crystal & symmetry & method & remark & ΔEf [eV per atom] \\
\hline
Ba2ZnO2Cl2 & C2/m & DFT (LDA) & doubtful: it includes the strain energy of another functional's geometry & -2.49 \\